Simulation summary

orthorhombic Fe₃In (Pmmn) / r2SCAN meta-GGA / density: 8.25 g/cm³ / energy above competing phases: 134 meV/atom / cohesive energy: 3.96 eV/atom / states at Fermi level: 0.52 per eV per atom
Cmcm CsCuO(100)/R-3c Al₂O₃(01-12) heterostructure / r²SCAN+rVV10 with HSE06 band edges / valence offset (film less substrate): 2.09 eV / conduction offset (film less substrate): -3.92 eV